DFT results

MoNbN [P3m1], Pb_{Nb} center, 1 in every 9 substituted; r²SCAN; density of states within about 0.4 eV of the Fermi level: 0.609 states/eV per atom